{"formula": "alpha-cristobalite SiO2(100) surface", "sg": "#92", "case": "7.6 Å slab", "measured": "SiO2 (phase not stated): mean surface energy = 0.287 J/m² (surface free energy in vacuo)", "xc": "CHGNet 0.3.0 (machine-learned potential)", "surface formation energy [J m-2]": 0.42}
{"formula": "rock-salt ScSb(001) surface", "sg": "#225", "case": "11.8 Å slab", "xc": "PET-OMAD-S (machine-learned potential)", "surface formation energy [J m-2]": 0.63}